First-principles data

- gas-phase dissociative electron attachment e⁻ + NiCp(OH) → NiCp + OH⁻: r2SCAN-D4//ωB97X-D3(BJ) (remark: not checked against measurements) minimum energy thermochemically required for the reaction at 0 K 2.73 eV
- gas-phase dissociative ionization e⁻ + SiH3(Me-amd) → SiH3⁺ + Me-amd + 2 e⁻, Me-amd: N,N'-dimethylacetamidinato: B2GP-PLYP-D3(BJ)//ωB97X-D3(BJ) (remark: not checked against measurements) minimum energy thermochemically required for the reaction at 0 K 12.01 eV
- the gas-phase dissociative electron attachment e⁻ + Ru(C4H6) → Ru⁻ + 1,3-C4H6, ligand: butadiene: CCSD(T)//ωB97X-D3(BJ) (remark: not checked against measurements; some of this molecule's thresholds have a large triples correction; an atom's spin-orbit lowering may be too small) minimum energy thermochemically required for the reaction at 0 K 1.44 eV
- gas-phase dissociative electron attachment e⁻ + WOF4(NHMe2) → WF4(NHMe2) + O⁻: PBE0-D3(BJ)//ωB97X-D3(BJ) (remark: not checked against measurements) minimum energy thermochemically required for the reaction at 0 K 5.72 eV
- gas-phase dissociative electron attachment e⁻ + Ir(EtCp)2 → Ir(EtCp) + EtCp⁻: PBE0-D3(BJ)//ωB97X-D3(BJ) (remark: not checked against measurements) minimum energy thermochemically required for the reaction at 0 K 2.97 eV
- the gas-phase dissociative electron attachment e⁻ + ZrCl4(PMe3) → ZrCl3(PMe3) + Cl⁻: PBE0-D3(BJ)//ωB97X-D3(BJ) (remark: not checked against measurements) minimum energy thermochemically required for the reaction at 0 K 1.10 eV
- F⁻ + MoF(NH₂)⁺ ion-pair channel of gas-phase MoF₂(NH₂) under electron impact: CCSD(T)//ωB97X-D3(BJ) (remark: not checked against measurements) minimum energy thermochemically required for the reaction at 0 K 9.87 eV
- F⁻ + CH₂⁺ ion-pair channel of gas-phase CH₂F under electron impact: ωB97M-V//ωB97X-D3(BJ) (remark: not checked against measurements) minimum energy thermochemically required for the reaction at 0 K 12.11 eV
- gas-phase electron-impact dissociative ionization e + SnCl(OH) → SnCl⁺ + OH + 2e: ωB97M-V//ωB97X-D3(BJ) (remark: not checked against measurements) minimum energy thermochemically required for the reaction at 0 K 11.13 eV
- gas-phase electron–P(O)H₂ collision process yielding the PH₂⁺ fragment ion, a neutral O atom and 2 free electrons: B2GP-PLYP-D3(BJ)//ωB97X-D3(BJ) (remark: not checked against measurements) minimum energy thermochemically required for the reaction at 0 K 14.38 eV
- gas-phase dissociative ionization e⁻ + SiH2(py) → SiH(py)⁺ + H + 2 e⁻, py: pyridine: CCSD(T)//ωB97X-D3(BJ) (remark: not checked against measurements) minimum energy thermochemically required for the reaction at 0 K 8.97 eV
- the gas-phase ion-pair formation e⁻ + ReOCl3 → ReCl3⁺ + O⁻ + e⁻: B2GP-PLYP-D3(BJ)//ωB97X-D3(BJ) (remark: not checked against measurements) minimum energy thermochemically required for the reaction at 0 K 13.36 eV
- the gas-phase dissociative electron attachment e⁻ + GaHMe2 → GaMe2 + H⁻: r2SCAN-D4//ωB97X-D3(BJ) (remark: not checked against measurements) minimum energy thermochemically required for the reaction at 0 K 2.64 eV
- the gas-phase dissociative ionization e⁻ + TaClBr4 → TaClBr3⁺ + Br + 2 e⁻: r2SCAN-D4//ωB97X-D3(BJ) (remark: not checked against measurements) minimum energy thermochemically required for the reaction at 0 K 9.85 eV
- gas-phase dissociative ionization e⁻ + Ta(NtBu)(NMe2)3 → Ta(NMe2)3 + NtBu⁺ (rearranged) + 2 e⁻: ωB97M-V//ωB97X-D3(BJ) (remark: not checked against measurements) minimum energy thermochemically required for the reaction at 0 K 12.14 eV
- gas-phase EI fragmentation pathway TiF₃Cl + e⁻ → TiF₃ + Cl⁺ + 2e⁻: B2GP-PLYP-D3(BJ)//ωB97X-D3(BJ) (remark: not checked against measurements) minimum energy thermochemically required for the reaction at 0 K 16.95 eV
- gas-phase ion-pair process e⁻ + SnF(OH)₂ → SnF(OH)⁺ + OH⁻ + e⁻: B2GP-PLYP-D3(BJ)//ωB97X-D3(BJ) (remark: not checked against measurements) minimum energy thermochemically required for the reaction at 0 K 10.14 eV
- gas-phase electron–ReOF₃ collision process yielding the ReOF₂⁺ fragment ion, a neutral F atom and 2 free electrons: PBE0-D3(BJ)//ωB97X-D3(BJ) (remark: not checked against measurements; a ground state's spin is unsure) minimum energy thermochemically required for the reaction at 0 K 13.63 eV
- gas-phase dissociative electron attachment e⁻ + SiMe(NCO) → SiMe⁻ + NCO: CCSD(T)//ωB97X-D3(BJ) (remark: not checked against measurements) minimum energy thermochemically required for the reaction at 0 K 3.98 eV
- gas-phase dissociative electron attachment e⁻ + PhEt → Ph + C2H5⁻, parent molecule: ethylbenzene: CCSD(T)//ωB97X-D3(BJ) (remark: not checked against measurements) minimum energy thermochemically required for the reaction at 0 K 4.57 eV
- gas-phase dissociative ionization e⁻ + GaMe2Br → GaMeBr + CH3⁺ + 2 e⁻: PBE0-D3(BJ)//ωB97X-D3(BJ) (remark: not checked against measurements) minimum energy thermochemically required for the reaction at 0 K 13.06 eV
- gas-phase DEA channel SnH₂(CH=CH2) + e⁻ → SnH₂⁻ + C₂H₃: ωB97M-V//ωB97X-D3(BJ) (remark: not checked against measurements) minimum energy thermochemically required for the reaction at 0 K 0.93 eV
- gas-phase dissociative electron attachment e⁻ + Si(nPr)(OMe)3 → Si(OMe)3⁻ + nPr: B2GP-PLYP-D3(BJ)//ωB97X-D3(BJ) (remark: not checked against measurements) minimum energy thermochemically required for the reaction at 0 K 2.62 eV
- the gas-phase dissociative electron attachment e⁻ + SnF3Br → SnF3 + Br⁻: ωB97M-V//ωB97X-D3(BJ) (remark: not checked against measurements) minimum energy thermochemically required for the reaction at 0 K -0.27 eV
- gas-phase electron-impact dissociative ionization e + WO₂(OH)₂ → WO₂(OH)⁺ + OH + 2e: CCSD(T)//ωB97X-D3(BJ) (remark: not checked against measurements) minimum energy thermochemically required for the reaction at 0 K 14.15 eV
- gas-phase electron-impact dissociative ionization e + Rh(CO)₂ → Rh(CO)⁺ + CO + 2e: r2SCAN-D4//ωB97X-D3(BJ) (remark: not checked against measurements) minimum energy thermochemically required for the reaction at 0 K 9.87 eV
- gas-phase dissociative electron attachment e⁻ + P(tBu) → P + tBu⁻: PBE0-D3(BJ)//ωB97X-D3(BJ) (remark: not checked against measurements) minimum energy thermochemically required for the reaction at 0 K 2.64 eV
- gas-phase electron–MoOF₃ collision process yielding the MoF₃⁺ fragment ion, a neutral O atom and 2 free electrons: B2GP-PLYP-D3(BJ)//ωB97X-D3(BJ) (remark: not checked against measurements) minimum energy thermochemically required for the reaction at 0 K 15.68 eV
- dissociative electron capture by gaseous BiCl₂ to give BiCl + Cl⁻: PBE0-D3(BJ)//ωB97X-D3(BJ) (remark: not checked against measurements) minimum energy thermochemically required for the reaction at 0 K -0.74 eV
- gas-phase dissociative ionization e⁻ + SH(NEt2) → SH + NEt2⁺ (rearranged) + 2 e⁻: ωB97M-V//ωB97X-D3(BJ) (remark: not checked against measurements) minimum energy thermochemically required for the reaction at 0 K 7.60 eV
- gas-phase dissociative ionization e⁻ + BH3(OMe2) → BH3⁺ + Me2O + 2 e⁻: CCSD(T)//ωB97X-D3(BJ) (remark: not checked against measurements) minimum energy thermochemically required for the reaction at 0 K 12.78 eV
- In⁻ production from gas-phase InH by electron attachment with H atom loss: B2GP-PLYP-D3(BJ)//ωB97X-D3(BJ) (remark: not checked against measurements; an atom's spin-orbit lowering may be too small) minimum energy thermochemically required for the reaction at 0 K 2.14 eV